Computed values

formula	system	functional	remark	Fermi level, counted upwards from the conduction band minimum, at which the ion takes two electrons and parts into a neutral O vacancy and a distant ion (charge +1) [eV]
fluorine-on-oxygen substitutional defect in amorphous indium-gallium-zinc oxide (In:Ga:Zn molar ratio of 1:1:2)	on a host O site, original nearest neighbours Ga (1.86 Å), Ga (1.88 Å) and Zn (1.99 Å)	HISS	a learned potential made the glass; not checked against measurements; one site in one model	0.31
substitutional Cl on the O site in amorphous Ga-Zn-O (Ga:Zn = 1:2)	on a host O site, original nearest neighbours Ga (1.83 Å), Ga (1.85 Å) and Zn (1.99 Å)	HSE06 (relaxed in HSE06)	a learned potential made the glass; not checked against measurements; one site in one model; includes a lasting rearrangement of the glass	0.12
F on O's site in amorphous InGaZnO4 of low density (5.53 g/cm³)	at an O site originally bonded to Ga at 1.85 Å, Zn at 1.87 Å, Zn at 1.97 Å	DD-PBE0	a learned potential made the glass; not checked against measurements; one site in one model; may include the glass's own relaxation	0.42
fluorine-on-oxygen substitutional defect in amorphous indium-gallium-zinc oxide (In:Ga:Zn molar ratio of 3:2:1)	O site, first coordination shell in the undefected structure: 3 In at 2.08, 2.13, 2.27 Å	DFT (r2SCAN)	a learned potential made the glass; not checked against measurements; one site in one model	0.82
substitutional F on the O site in amorphous Ga-Zn-O (Ga:Zn = 1:1)	averaged over 7 sites where the replaced O was coordinated by 2 Ga and 1 Zn	hybrid DFT (HSE06)	a learned potential made the glass; not checked against measurements	0.04
chlorine-on-oxygen substitutional defect in amorphous indium-gallium-zinc oxide (In:Ga:Zn molar ratio of 1:2:1)	on a host O site, original nearest neighbours Ga (1.84 Å), Ga (1.87 Å) and Zn (2.33 Å)	DFT (r2SCAN)	a learned potential made the glass; not checked against measurements; one site in one model	1.00
substitutional F on the O site in amorphous Ga-Zn-O (Ga:Zn = 5:1)	O site, first coordination shell in the undefected structure: 3 Ga at 1.79, 1.88, 1.91 Å	hybrid DFT (HSE06)	a learned potential made the glass; not checked against measurements; one site in one model; it settled at another place or with other bonds	-0.52
fluorine-on-oxygen substitutional defect in amorphous indium-gallium-zinc oxide (In:Ga:Zn molar ratio of 1:4:1)	original O-site coordination: Ga, Zn and In at 1.82, 1.96 and 2.08 Å, respectively	HISS	a learned potential made the glass; not checked against measurements; one site in one model	-0.41
single Cl-for-O substitution in amorphous-phase Ga2O3	O site, first coordination shell in the undefected structure: 3 Ga at 1.81, 1.87, 1.92 Å	HISS	a learned potential made the glass; not checked against measurements; one site in one model	-0.97
fluorine-on-oxygen substitutional defect in amorphous indium-gallium-zinc oxide (In:Ga:Zn molar ratio of 2:1:3)	averaged across sites	HISS	a learned potential made the glass; not checked against measurements; some of the neutral vacancies are shallow in r2SCAN, and may ionise in a larger cell	0.46
Cl on O's site in amorphous In-Ga-Zn oxide (In:Ga:Zn = 3:1:1)	at an O site originally bonded to Zn at 1.96 Å, Zn at 2.06 Å, In at 2.08 Å, Zn at 2.14 Å	DFT (r2SCAN)	a learned potential made the glass; not checked against measurements; one site in one model	0.90
substitutional Cl on the O site in amorphous In-Zn-O (In:Zn = 1:2)	at the oxygen position bound to zinc at 1.92, 1.99 and 2.08 Å and to indium at 2.10 Å before defect formation	DFT (r2SCAN)	a learned potential made the glass; not checked against measurements; one site in one model	0.73